Computed values

diffusion of the Si self-interstitial along the coincidence interface of B20 CoSi(001) with Ti(0001), coincidence lattice with 6:15 surface cells, θ = 0°, ε(Ti) = 3.4%, -0.5% by DFT-PBEsol (remark: the same calculation in r2SCAN missed its lab check; an idealized interface; metastable, as the host can rebuild around the defect; not relaxed in its magnetic state; may depend on the cell's width; the defect's lowest form includes an antisite, and might come apart; the interface was relaxed in a higher electronic state) → migration barrier in the easiest direction minus the bulk's 1.50 eV, migration barrier in the easiest direction minus the bulk's, plus the segregation energy -4.45 eV